Relaxed structures from a DFT study of these cases:
- bis(N,N'-diisopropylacetamidinato)manganese adsorbed on amorphous Si3N4 with 4.3 NH2 and 4.3 NH per nm²
- the reaction N-H* + Mn(iPr-amd)2 → N-Mn(iPr-amd)* + HiPr-amd (Mn(iPr-amd)2 = bis(N,N'-diisopropylacetamidinato)manganese) on amorphous Si3N4 with 4.3 NH2 and 4.3 NH per nm²

They can include metastable forms and reference structures, such as a clean host or a free molecule. Learned potentials proposed many of the starting structures, and made any amorphous part.

A slab (H56N92Si62), relaxed in r2SCAN+rVV10 with the first 78 atoms held:
210
Lattice="14.8504 0 0 -0.2059 15.6823 0 0 0 32.5" pbc="T T F"
H 13.02 4.703 6
H 5.492 12.544 6
H 11.577 2.737 6.169
H 2.224 5.796 6.18
H 4.048 10.578 6.169
H 9.546 13.637 6.18
H 4.895 0.087 6.398
H 6.408 2.757 6.418
H 12.217 7.928 6.398
H 13.73 10.598 6.418
H 0.223 4.558 6.589
H 7.545 12.399 6.589
H 4.157 3.87 6.727
H 11.479 11.711 6.727
H 0.017 7.137 6.786
H 7.34 14.978 6.786
Si 12.192 3.86 6.898
Si 4.664 11.701 6.898
H 9.923 7.277 7.009
H 2.395 15.118 7.009
H 13.265 0.943 7.178
H 5.736 8.784 7.178
N 12.342 7.451 7.282
N 4.814 15.292 7.282
H 1.965 1.413 7.474
N 8.97 2.868 7.483
N 0.587 4.529 7.536
Si 2.178 5.07 7.478
H 9.287 9.254 7.474
N 1.441 10.709 7.483
N 7.909 12.37 7.536
Si 9.501 12.911 7.478
N 3.631 4.099 7.553
H 8.647 6.42 7.608
H 5.314 6.986 7.606
N 10.953 11.94 7.553
H 1.118 14.262 7.608
H 12.636 14.827 7.606
Si 7.124 2.7 7.714
N 10.98 4.927 7.706
Si 14.446 10.541 7.714
N 3.452 12.768 7.706
N 5.484 6.014 7.828
N 12.807 13.855 7.828
Si 10.975 6.671 7.867
Si 13.918 7.426 7.882
Si 3.447 14.512 7.867
Si 6.389 15.267 7.882
N 8.33 5.551 8.019
N 0.802 13.392 8.019
N 13.073 3.293 8.276
N 5.545 11.134 8.276
N 2.119 1.667 8.433
Si 9.514 4.366 8.401
N 9.441 9.508 8.433
Si 1.986 12.207 8.401
N 6.909 1.189 8.522
Si 13.011 1.568 8.501
N 14.232 9.03 8.522
Si 5.483 9.41 8.501
Si 4.238 5.205 8.708
Si 11.56 13.046 8.708
Si 14.318 4.451 8.774
Si 6.811 5.541 8.783
N 2.79 6.118 8.84
Si 6.79 12.292 8.774
Si 14.133 13.382 8.783
N 10.112 13.959 8.84
Si 9.845 1.893 8.914
N 6.641 3.792 8.904
Si 2.317 9.734 8.914
N 13.964 11.633 8.904
N 11.346 1.037 8.985
N 3.818 8.878 8.985
N 14.023 6.166 9.137
N 6.495 14.007 9.137
N 10.729 7.092 9.543
N 3.201 14.934 9.543
Si 3.139 1.027 9.627
N 14.389 1.166 9.557
Si 0.961 2.193 9.616
Si 10.461 8.868 9.627
N 6.861 9.009 9.56
Si 8.285 10.036 9.616
N 9.853 3.392 9.786
Si 2.903 7.546 9.837
N 2.334 11.232 9.788
Si 10.225 15.387 9.838
N 9.028 0.708 9.889
N 1.5 8.549 9.891
N 4.623 1.684 9.998
Si 5.543 3.096 10.039
N 0.439 3.787 10.004
N 11.946 9.524 9.999
Si 12.866 10.937 10.04
N 7.772 11.633 9.997
Si 7.383 1.085 10.216
Si 14.705 8.925 10.216
N 4.678 4.535 10.344
N 6.42 6.386 10.317
N 12.001 12.375 10.344
N 13.744 14.226 10.316
N 2.149 1.868 10.806
Si 13.799 6.341 10.823
N 9.472 9.708 10.808
Si 6.271 14.185 10.823
Si 14.512 0.033 10.897
Si 6.989 7.872 10.896
N 6.791 2.484 11.093
Si 11.024 6.256 11.1
N 14.113 10.324 11.095
Si 3.495 14.101 11.101
N 6.358 0.112 11.253
N 12.51 5.322 11.272
N 13.681 7.952 11.254
N 4.98 13.166 11.269
Si 10.18 3.414 11.445
Si 5.721 5.369 11.511
N 3.519 7.37 11.457
Si 2.658 11.258 11.45
Si 13.044 13.211 11.511
N 10.842 15.212 11.458
Si 4.928 1.013 11.613
Si 0.696 4.336 11.63
N 0.389 5.97 11.597
N 8.43 7.308 11.615
Si 12.25 8.854 11.614
Si 8.029 12.184 11.62
N 7.716 13.818 11.592
N 0.897 15.153 11.62
N 11.709 2.66 11.801
N 9.957 5.092 11.762
N 4.184 10.504 11.835
N 2.425 12.936 11.759
N 11.079 7.668 12.146
N 3.549 15.513 12.141
N 2.305 4.33 12.241
N 9.633 12.174 12.243
N 13.686 0.75 12.261
Si 11.937 0.954 12.272
Si 2.695 2.665 12.257
N 6.166 8.588 12.264
Si 4.415 8.789 12.273
Si 10.015 10.507 12.261
Si 12.725 3.964 12.396
N 7.163 4.752 12.377
Si 8.52 5.782 12.425
Si 5.212 11.826 12.398
N 14.488 12.595 12.377
Si 0.992 13.627 12.427
N 9.083 2.644 12.507
Si 7.448 3.067 12.54
Si 3.103 5.924 12.536
H 0.547 6.465 12.47
N 1.557 10.49 12.514
Si -0.08 10.911 12.54
Si 10.429 13.77 12.542
H 7.858 14.307 12.47
N 4.345 2.341 12.579
N 14.393 3.465 12.607
N 11.664 10.177 12.583
N 6.874 11.306 12.579
Si 2.146 0.12 12.841
Si 9.467 7.958 12.84
N 4.753 5.662 12.9
N 12.08 13.505 12.899
Si 14.698 1.869 13.239
H 9.504 2.085 13.241
Si 7.17 9.724 13.222
H 1.969 9.907 13.234
N 1.629 1.708 13.313
N 8.945 9.544 13.315
H 12.122 10.437 13.45
H 4.798 2.589 13.452
H 5.079 5.162 13.715
H 12.41 13.023 13.722
N 2.121 6.491 13.82
N 9.464 14.338 13.832
N 11.33 0.976 13.902
N 8.996 6.64 13.879
N 3.823 8.756 13.912
N 1.473 14.483 13.88
N 6.752 2.499 14.031
N 12.185 4.412 13.974
H 11.492 5.144 14.033
N 14.072 10.346 14.031
N 4.789 12.419 13.958
H 3.875 12.834 14.07
H 6.861 1.512 14.23
H 2.227 7.421 14.195
H 14.187 9.362 14.241
H 9.528 15.284 14.175
H 11.652 1.819 14.372
H 1.69 5.828 14.444
H 4.109 7.92 14.412
H 4.225 9.54 14.419
H 8.96 13.697 14.422
H 11.609 0.184 14.469
H 9.549 6.254 14.63
H 2.036 14.106 14.627
H 12.891 4.518 14.686
H 7.058 3.021 14.842
N 6.527 9.66 14.832
H 14.362 10.88 14.841
H 5.036 11.843 14.75
N 14.103 1.729 14.85
H 13.855 0.783 15.109
H 6.406 8.713 15.172
H 14.753 2.08 15.542
H 7.124 10.144 15.493

A slab (H56N92Si62), relaxed in r2SCAN+rVV10 with the first 78 atoms held:
210
Lattice="14.8504 0 0 -0.2059 15.6823 0 0 0 32.5" pbc="T T F"
H 13.02 4.703 6
H 5.492 12.544 6
H 11.577 2.737 6.169
H 2.224 5.796 6.18
H 4.048 10.578 6.169
H 9.546 13.637 6.18
H 4.895 0.087 6.398
H 6.408 2.757 6.418
H 12.217 7.928 6.398
H 13.73 10.598 6.418
H 0.223 4.558 6.589
H 7.545 12.399 6.589
H 4.157 3.87 6.727
H 11.479 11.711 6.727
H 0.017 7.137 6.786
H 7.34 14.978 6.786
Si 12.192 3.86 6.898
Si 4.664 11.701 6.898
H 9.923 7.277 7.009
H 2.395 15.118 7.009
H 13.265 0.943 7.178
H 5.736 8.784 7.178
N 12.342 7.451 7.282
N 4.814 15.292 7.282
H 1.965 1.413 7.474
N 8.97 2.868 7.483
N 0.587 4.529 7.536
Si 2.178 5.07 7.478
H 9.287 9.254 7.474
N 1.441 10.709 7.483
N 7.909 12.37 7.536
Si 9.501 12.911 7.478
N 3.631 4.099 7.553
H 8.647 6.42 7.608
H 5.314 6.986 7.606
N 10.953 11.94 7.553
H 1.118 14.262 7.608
H 12.636 14.827 7.606
Si 7.124 2.7 7.714
N 10.98 4.927 7.706
Si 14.446 10.541 7.714
N 3.452 12.768 7.706
N 5.484 6.014 7.828
N 12.807 13.855 7.828
Si 10.975 6.671 7.867
Si 13.918 7.426 7.882
Si 3.447 14.512 7.867
Si 6.389 15.267 7.882
N 8.33 5.551 8.019
N 0.802 13.392 8.019
N 13.073 3.293 8.276
N 5.545 11.134 8.276
N 2.119 1.667 8.433
Si 9.514 4.366 8.401
N 9.441 9.508 8.433
Si 1.986 12.207 8.401
N 6.909 1.189 8.522
Si 13.011 1.568 8.501
N 14.232 9.03 8.522
Si 5.483 9.41 8.501
Si 4.238 5.205 8.708
Si 11.56 13.046 8.708
Si 14.318 4.451 8.774
Si 6.811 5.541 8.783
N 2.79 6.118 8.84
Si 6.79 12.292 8.774
Si 14.133 13.382 8.783
N 10.112 13.959 8.84
Si 9.845 1.893 8.914
N 6.641 3.792 8.904
Si 2.317 9.734 8.914
N 13.964 11.633 8.904
N 11.346 1.037 8.985
N 3.818 8.878 8.985
N 14.023 6.166 9.137
N 6.495 14.007 9.137
N 10.729 7.092 9.543
N 3.201 14.934 9.543
Si 3.14 1.027 9.627
N 14.389 1.165 9.557
Si 0.961 2.193 9.616
Si 10.461 8.867 9.627
N 6.86 9.01 9.56
Si 8.285 10.035 9.616
N 9.853 3.392 9.785
Si 2.903 7.546 9.837
N 2.334 11.232 9.788
Si 10.225 15.387 9.839
N 9.028 0.708 9.89
N 1.5 8.549 9.891
N 4.624 1.685 9.998
Si 5.544 3.096 10.04
N 0.437 3.786 10.006
N 11.946 9.524 9.998
Si 12.865 10.937 10.039
N 7.771 11.632 9.997
Si 7.383 1.085 10.216
Si 14.705 8.925 10.216
N 4.678 4.535 10.344
N 6.42 6.386 10.317
N 12.001 12.375 10.344
N 13.743 14.227 10.316
N 2.151 1.869 10.805
Si 13.798 6.341 10.823
N 9.472 9.707 10.808
Si 6.271 14.185 10.823
Si 14.512 0.034 10.897
Si 6.989 7.872 10.895
N 6.792 2.484 11.093
Si 11.025 6.255 11.1
N 14.113 10.324 11.094
Si 3.495 14.101 11.101
N 6.358 0.112 11.253
N 12.511 5.32 11.27
N 13.68 7.952 11.254
N 4.981 13.166 11.269
Si 10.18 3.414 11.443
Si 5.721 5.369 11.511
N 3.519 7.37 11.457
Si 2.657 11.258 11.451
Si 13.044 13.211 11.511
N 10.842 15.212 11.458
Si 4.928 1.014 11.614
Si 0.694 4.338 11.632
N 0.389 5.973 11.597
N 8.43 7.307 11.615
Si 12.249 8.853 11.614
Si 8.029 12.184 11.62
N 7.717 13.818 11.592
N 0.898 15.153 11.617
N 11.708 2.659 11.802
N 9.957 5.092 11.762
N 4.183 10.504 11.835
N 2.426 12.936 11.76
N 11.08 7.667 12.146
N 3.549 15.514 12.141
N 2.305 4.332 12.241
N 9.633 12.173 12.242
N 13.688 0.752 12.261
Si 11.937 0.953 12.274
Si 2.694 2.666 12.257
N 6.166 8.588 12.263
Si 4.416 8.789 12.273
Si 10.015 10.506 12.261
Si 12.722 3.962 12.397
N 7.163 4.752 12.377
Si 8.52 5.781 12.425
Si 5.212 11.825 12.398
N 14.488 12.595 12.376
Si 0.991 13.628 12.426
N 9.084 2.646 12.509
Si 7.449 3.066 12.54
Si 3.102 5.925 12.535
H 0.548 6.467 12.47
N 1.557 10.492 12.516
Si -0.081 10.912 12.54
Si 10.429 13.77 12.542
H 7.859 14.306 12.47
N 4.345 2.342 12.579
N 14.391 3.472 12.616
N 11.663 10.176 12.583
N 6.875 11.305 12.578
Si 2.145 0.121 12.839
Si 9.467 7.957 12.84
N 4.752 5.663 12.9
N 12.079 13.504 12.899
Si 14.697 1.872 13.241
H 9.506 2.088 13.244
Si 7.17 9.724 13.222
H 1.967 9.905 13.233
N 1.627 1.709 13.312
N 8.946 9.543 13.315
H 12.122 10.441 13.447
H 4.794 2.581 13.456
H 5.078 5.161 13.714
H 12.409 13.018 13.721
N 2.118 6.495 13.818
N 9.46 14.336 13.831
N 11.329 0.968 13.904
N 8.998 6.639 13.879
N 3.828 8.756 13.913
N 1.47 14.485 13.879
N 6.754 2.496 14.031
N 12.171 4.399 13.975
H 11.412 5.066 14.015
N 14.068 10.348 14.03
N 4.789 12.416 13.958
H 3.874 12.829 14.072
H 6.885 1.512 14.235
H 2.236 7.425 14.192
H 14.154 9.359 14.229
H 9.534 15.278 14.182
H 11.673 1.802 14.377
H 4.119 7.923 14.414
H 4.226 9.543 14.418
H 8.97 13.69 14.426
H 11.618 0.17 14.458
H 1.705 5.832 14.453
H 9.55 6.257 14.632
H 2.035 14.109 14.626
H 12.88 4.626 14.656
N 14.094 1.725 14.849
H 7.05 3.027 14.841
N 6.528 9.662 14.832
H 14.374 10.866 14.844
H 5.038 11.84 14.75
H 13.926 0.765 15.124
H 6.41 8.715 15.173
H 14.702 2.143 15.542
H 7.125 10.147 15.492

A slab (C8H72MnN94Si62, net moment 5 μB), relaxed in r2SCAN+rVV10 with the first 78 atoms held:
237
Lattice="14.8504 0 0 -0.2059 15.6823 0 0 0 32.5" pbc="T T F"
H 13.02 4.703 6
H 5.492 12.544 6
H 11.577 2.737 6.169
H 2.224 5.796 6.18
H 4.048 10.578 6.169
H 9.546 13.637 6.18
H 4.895 0.087 6.398
H 6.408 2.757 6.418
H 12.217 7.928 6.398
H 13.73 10.598 6.418
H 0.223 4.558 6.589
H 7.545 12.399 6.589
H 4.157 3.87 6.727
H 11.479 11.711 6.727
H 0.017 7.137 6.786
H 7.34 14.978 6.786
Si 12.192 3.86 6.898
Si 4.664 11.701 6.898
H 9.923 7.277 7.009
H 2.395 15.118 7.009
H 13.265 0.943 7.178
H 5.736 8.784 7.178
N 12.342 7.451 7.282
N 4.814 15.292 7.282
H 1.965 1.413 7.474
N 8.97 2.868 7.483
N 0.587 4.529 7.536
Si 2.178 5.07 7.478
H 9.287 9.254 7.474
N 1.441 10.709 7.483
N 7.909 12.37 7.536
Si 9.501 12.911 7.478
N 3.631 4.099 7.553
H 8.647 6.42 7.608
H 5.314 6.986 7.606
N 10.953 11.94 7.553
H 1.118 14.262 7.608
H 12.636 14.827 7.606
Si 7.124 2.7 7.714
N 10.98 4.927 7.706
Si 14.446 10.541 7.714
N 3.452 12.768 7.706
N 5.484 6.014 7.828
N 12.807 13.855 7.828
Si 10.975 6.671 7.867
Si 13.918 7.426 7.882
Si 3.447 14.512 7.867
Si 6.389 15.267 7.882
N 8.33 5.551 8.019
N 0.802 13.392 8.019
N 13.073 3.293 8.276
N 5.545 11.134 8.276
N 2.119 1.667 8.433
Si 9.514 4.366 8.401
N 9.441 9.508 8.433
Si 1.986 12.207 8.401
N 6.909 1.189 8.522
Si 13.011 1.568 8.501
N 14.232 9.03 8.522
Si 5.483 9.41 8.501
Si 4.238 5.205 8.708
Si 11.56 13.046 8.708
Si 14.318 4.451 8.774
Si 6.811 5.541 8.783
N 2.79 6.118 8.84
Si 6.79 12.292 8.774
Si 14.133 13.382 8.783
N 10.112 13.959 8.84
Si 9.845 1.893 8.914
N 6.641 3.792 8.904
Si 2.317 9.734 8.914
N 13.964 11.633 8.904
N 11.346 1.037 8.985
N 3.818 8.878 8.985
N 14.023 6.166 9.137
N 6.495 14.007 9.137
N 10.729 7.092 9.543
N 3.201 14.934 9.543
Si 3.134 1.026 9.629
N 14.386 1.172 9.564
Si 0.961 2.194 9.616
Si 10.463 8.868 9.627
N 6.861 9.012 9.559
Si 8.286 10.038 9.616
N 9.863 3.397 9.781
Si 2.902 7.544 9.839
N 2.335 11.231 9.787
Si 10.223 15.386 9.838
N 9.029 0.72 9.909
N 1.5 8.549 9.89
N 4.623 1.681 9.993
Si 5.537 3.096 10.038
N 0.455 3.795 9.989
N 11.947 9.525 9.997
Si 12.867 10.938 10.04
N 7.773 11.637 9.996
Si 7.374 1.086 10.21
Si 14.705 8.923 10.217
N 4.678 4.537 10.343
N 6.422 6.386 10.318
N 12.006 12.379 10.343
N 13.748 14.238 10.317
N 2.148 1.87 10.806
Si 13.805 6.338 10.826
N 9.474 9.711 10.806
Si 6.272 14.186 10.824
Si 14.522 0.045 10.918
Si 6.989 7.875 10.894
N 6.787 2.484 11.089
Si 11.023 6.256 11.111
N 14.109 10.32 11.098
Si 3.494 14.1 11.101
N 6.359 0.114 11.253
N 12.515 5.322 11.303
N 13.679 7.948 11.253
N 4.984 13.166 11.267
Si 10.172 3.415 11.44
Si 2.659 11.254 11.45
Si 5.717 5.373 11.511
N 3.521 7.367 11.458
Si 13.058 13.214 11.506
N 10.826 15.215 11.464
Si 4.922 1.011 11.61
Si 0.705 4.336 11.616
N 0.404 5.975 11.584
N 8.436 7.313 11.604
Si 12.255 8.859 11.614
Si 8.029 12.189 11.618
N 7.718 13.827 11.608
N 0.91 15.148 11.62
N 11.69 2.635 11.789
N 9.952 5.086 11.78
N 4.186 10.503 11.836
N 2.431 12.931 11.76
N 11.08 7.673 12.145
N 3.554 15.51 12.143
N 2.31 4.326 12.237
N 9.637 12.182 12.222
N 13.71 0.763 12.285
Si 11.99 0.938 12.256
Si 2.694 2.658 12.264
N 6.169 8.589 12.264
Si 4.416 8.787 12.275
Si 10.019 10.515 12.255
Si 12.741 3.912 12.359
N 7.168 4.759 12.381
Si 8.517 5.797 12.433
Si 5.211 11.827 12.399
N 14.494 12.593 12.371
Si 0.998 13.625 12.43
N 9.084 2.68 12.547
Si 7.423 3.079 12.537
Si 3.102 5.918 12.539
H 0.561 6.46 12.463
N 1.557 10.479 12.507
Si -0.077 10.911 12.542
H 7.808 14.297 12.503
N 4.354 2.349 12.567
N 14.395 3.462 12.56
N 11.664 10.181 12.581
N 6.876 11.311 12.579
Si 10.444 13.765 12.553
H 9.238 1.698 12.74
Si 9.467 7.972 12.833
Si 2.149 0.114 12.851
N 4.755 5.66 12.902
N 12.093 13.509 12.892
Si 7.171 9.729 13.222
H 1.972 9.911 13.236
N 1.662 1.696 13.328
N 8.946 9.556 13.31
Si 14.734 1.92 13.355
H 12.127 10.442 13.445
H 4.778 2.578 13.46
H 5.081 5.155 13.714
H 12.449 13.087 13.736
N 2.116 6.479 13.823
N 11.492 0.918 13.935
N 8.988 6.666 13.875
N 3.823 8.754 13.913
N 9.476 14.24 13.909
N 1.479 14.473 13.882
N 6.732 2.469 14.014
N 12.199 4.225 14.013
H 11.255 4.6 14.042
N 14.077 10.36 14.036
N 4.789 12.425 13.956
H 10.509 1.082 14.117
H 6.71 1.461 14.122
H 3.88 12.851 14.068
H 2.226 7.406 14.206
H 14.246 9.396 14.296
H 8.986 13.473 14.346
H 4.104 7.917 14.414
H 4.222 9.537 14.422
H 11.796 0.1 14.457
H 12.806 4.886 14.49
H 1.708 5.806 14.453
H 9.533 6.292 14.636
H 2.02 14.102 14.648
H 9.797 14.889 14.608
H 7.168 2.858 14.842
N 6.528 9.664 14.83
H 14.288 10.952 14.83
H 5.035 11.854 14.753
N 14.226 1.949 14.94
H 9.292 3.812 15.175
H 6.403 8.717 15.169
Mn 12.35 2.272 15.49
H 7.12 10.148 15.495
H -0.01 1.444 15.565
H 13.373 14.464 15.701
H 11.801 13.64 15.795
H 10.321 4.918 16.098
C 9.433 4.28 16.154
H 8.573 4.915 16.375
C 12.667 13.969 16.376
N 10.715 2.345 16.817
H 13.15 13.085 16.8
N 11.898 0.449 16.857
C 9.647 3.229 17.234
H 8.701 2.673 17.341
C 10.903 1.139 17.379
C 12.228 14.938 17.471
H 14.396 0.102 17.774
H 11.477 14.425 18.093
H 9.562 15.252 18.308
C 13.413 15.299 18.37
C 10.043 0.607 18.499
H 10.885 4.484 18.472
H 9.133 1.185 18.636
C 9.954 3.918 18.566
H 13.841 14.412 18.844
H 9.156 4.609 18.851
H 13.313 0.314 19.153
H 10.596 0.624 19.442
H 10.085 3.195 19.371

A molecule (C8H18N2), relaxed in r2SCAN+rVV10:
28
C8H18N2
H 1.581 -1.508 1.196
C -0.652 2.852 -0.476
C -1.282 1.712 0.32
C -2.751 1.537 -0.055
N -0.576 0.482 0.023
C 0.195 -0.05 0.893
C 0.5 0.487 2.274
N 0.801 -1.25 0.615
C 0.753 -1.854 -0.709
C 1.658 -1.124 -1.697
C 1.114 -3.326 -0.589
H 0.392 2.995 -0.191
H -0.68 2.615 -1.542
H -1.188 3.789 -0.312
H -1.238 1.976 1.387
H -2.832 1.284 -1.114
H -3.314 2.454 0.131
H -3.202 0.728 0.52
H 0.867 1.511 2.219
H 1.247 -0.121 2.783
H -0.401 0.494 2.889
H -0.281 -1.75 -1.046
H 1.559 -1.548 -2.698
H 2.705 -1.213 -1.393
H 1.39 -0.069 -1.74
H 1.066 -3.811 -1.564
H 0.436 -3.844 0.09
H 2.135 -3.445 -0.213

A slab (C8H72MnN94Si62, net moment 5 μB), relaxed in r2SCAN+rVV10 with the first 78 atoms held:
237
Lattice="14.8504 0 0 -0.2059 15.6823 0 0 0 32.5" pbc="T T F"
H 13.02 4.703 6
H 5.492 12.544 6
H 11.577 2.737 6.169
H 2.224 5.796 6.18
H 4.048 10.578 6.169
H 9.546 13.637 6.18
H 4.895 0.087 6.398
H 6.408 2.757 6.418
H 12.217 7.928 6.398
H 13.73 10.598 6.418
H 0.223 4.558 6.589
H 7.545 12.399 6.589
H 4.157 3.87 6.727
H 11.479 11.711 6.727
H 0.017 7.137 6.786
H 7.34 14.978 6.786
Si 12.192 3.86 6.898
Si 4.664 11.701 6.898
H 9.923 7.277 7.009
H 2.395 15.118 7.009
H 13.265 0.943 7.178
H 5.736 8.784 7.178
N 12.342 7.451 7.282
N 4.814 15.292 7.282
H 1.965 1.413 7.474
N 8.97 2.868 7.483
N 0.587 4.529 7.536
Si 2.178 5.07 7.478
H 9.287 9.254 7.474
N 1.441 10.709 7.483
N 7.909 12.37 7.536
Si 9.501 12.911 7.478
N 3.631 4.099 7.553
H 8.647 6.42 7.608
H 5.314 6.986 7.606
N 10.953 11.94 7.553
H 1.118 14.262 7.608
H 12.636 14.827 7.606
Si 7.124 2.7 7.714
N 10.98 4.927 7.706
Si 14.446 10.541 7.714
N 3.452 12.768 7.706
N 5.484 6.014 7.828
N 12.807 13.855 7.828
Si 10.975 6.671 7.867
Si 13.918 7.426 7.882
Si 3.447 14.512 7.867
Si 6.389 15.267 7.882
N 8.33 5.551 8.019
N 0.802 13.392 8.019
N 13.073 3.293 8.276
N 5.545 11.134 8.276
N 2.119 1.667 8.433
Si 9.514 4.366 8.401
N 9.441 9.508 8.433
Si 1.986 12.207 8.401
N 6.909 1.189 8.522
Si 13.011 1.568 8.501
N 14.232 9.03 8.522
Si 5.483 9.41 8.501
Si 4.238 5.205 8.708
Si 11.56 13.046 8.708
Si 14.318 4.451 8.774
Si 6.811 5.541 8.783
N 2.79 6.118 8.84
Si 6.79 12.292 8.774
Si 14.133 13.382 8.783
N 10.112 13.959 8.84
Si 9.845 1.893 8.914
N 6.641 3.792 8.904
Si 2.317 9.734 8.914
N 13.964 11.633 8.904
N 11.346 1.037 8.985
N 3.818 8.878 8.985
N 14.023 6.166 9.137
N 6.495 14.007 9.137
N 10.729 7.092 9.543
N 3.201 14.934 9.543
Si 3.14 1.031 9.63
N 14.386 1.172 9.562
Si 0.962 2.192 9.616
Si 10.462 8.869 9.627
N 6.861 9.013 9.559
Si 8.286 10.038 9.615
N 9.84 3.392 9.789
Si 2.902 7.545 9.838
N 2.335 11.231 9.787
Si 10.22 15.383 9.836
N 9.029 0.71 9.89
N 1.499 8.549 9.889
N 4.627 1.686 10.006
Si 5.551 3.097 10.048
N 0.455 3.793 9.988
N 11.946 9.526 9.998
Si 12.866 10.939 10.04
N 7.772 11.637 9.996
Si 7.384 1.086 10.216
Si 14.705 8.924 10.216
N 4.681 4.536 10.345
N 6.419 6.39 10.317
N 12.005 12.379 10.345
N 13.746 14.236 10.316
N 2.149 1.869 10.807
Si 13.805 6.342 10.823
N 9.472 9.707 10.806
Si 6.272 14.191 10.825
Si 14.514 0.045 10.915
Si 6.989 7.876 10.894
N 6.827 2.497 11.082
Si 11.022 6.261 11.108
N 14.108 10.32 11.098
Si 3.493 14.099 11.101
N 6.356 0.119 11.254
N 12.513 5.326 11.289
N 13.68 7.95 11.254
N 4.984 13.168 11.269
Si 10.163 3.416 11.44
Si 2.659 11.255 11.45
Si 5.71 5.38 11.513
N 3.517 7.369 11.458
Si 13.055 13.215 11.508
N 10.828 15.202 11.457
Si 4.916 1.003 11.62
Si 0.703 4.335 11.615
N 0.401 5.974 11.585
N 8.434 7.311 11.609
Si 12.255 8.86 11.615
Si 8.028 12.19 11.616
N 7.718 13.829 11.609
N 0.899 15.151 11.626
N 11.682 2.647 11.796
N 9.955 5.092 11.778
N 4.186 10.505 11.838
N 2.427 12.932 11.757
N 11.081 7.673 12.148
N 3.546 15.506 12.148
Si 11.969 0.937 12.242
N 2.306 4.326 12.239
N 9.636 12.177 12.213
N 13.692 0.767 12.274
Si 2.691 2.657 12.267
Si 12.741 3.923 12.342
N 6.167 8.59 12.264
Si 4.414 8.788 12.275
Si 10.016 10.511 12.255
N 7.149 4.767 12.387
Si 8.509 5.792 12.43
Si 5.212 11.829 12.4
N 14.492 12.592 12.371
Si 0.995 13.625 12.43
N 9.075 2.635 12.528
Si 7.431 3.08 12.546
Si 3.093 5.921 12.539
H 0.557 6.459 12.464
N 1.557 10.481 12.508
Si -0.078 10.91 12.541
H 7.81 14.312 12.497
N 4.355 2.347 12.572
N 14.39 3.462 12.555
N 11.662 10.181 12.582
N 6.877 11.312 12.58
Si 10.444 13.757 12.553
Si 9.466 7.967 12.838
Si 2.141 0.115 12.855
N 4.744 5.671 12.905
N 12.093 13.507 12.899
Si 7.17 9.729 13.222
H 1.971 9.909 13.235
N 1.649 1.698 13.331
Si 14.715 1.913 13.347
N 8.945 9.552 13.312
H 9.499 2.503 13.437
H 12.123 10.443 13.447
H 4.768 2.528 13.48
H 5.068 5.157 13.712
H 12.444 13.069 13.738
N 2.105 6.478 13.825
N 11.445 0.898 13.922
N 8.986 6.656 13.878
N 3.819 8.752 13.912
N 9.48 14.207 13.923
N 1.477 14.47 13.883
H 10.437 0.813 13.994
N 6.754 2.52 14.04
N 12.195 4.274 13.99
H 11.294 4.745 13.996
N 14.076 10.356 14.035
N 4.79 12.428 13.956
H 3.888 12.87 14.065
H 2.215 7.402 14.213
H 6.961 1.568 14.315
H 14.231 9.385 14.28
H 8.959 13.432 14.311
H 11.856 0.11 14.418
H 1.692 5.801 14.447
H 4.099 7.914 14.411
H 4.219 9.534 14.424
H 12.851 4.877 14.479
H 2.023 14.097 14.644
H 9.511 6.293 14.659
H 9.822 14.789 14.669
H 6.906 3.131 14.831
N 6.525 9.665 14.829
H 14.313 10.93 14.834
H 5.026 11.857 14.755
N 14.159 1.922 14.916
H 6.402 8.719 15.17
Mn 12.275 2.351 15.424
H 9.008 4.102 15.463
H 7.114 10.152 15.494
H 14.789 1.488 15.577
H 11.508 14.04 15.983
H 13.124 14.776 16.012
H 11.105 5.522 16.101
C 8.773 4.062 16.532
C 12.337 14.336 16.633
H 8.226 3.134 16.718
H 8.125 4.909 16.773
N 10.926 2.977 16.941
N 11.644 0.866 17.006
C 10.813 5.398 17.146
H 12.73 13.433 17.104
C 10.075 4.077 17.337
H 10.188 6.247 17.431
C 10.94 1.814 17.602
H 11.725 5.417 17.745
C 11.874 15.344 17.682
H 14.056 0.407 18.114
H 11.051 14.877 18.248
H 9.812 4.005 18.401
C 13.013 15.645 18.658
H 9.155 1.87 18.803
C 10.215 1.631 18.912
H 13.365 14.738 19.157
H 10.299 0.611 19.277
H 12.901 0.674 19.423
H 10.618 2.301 19.674
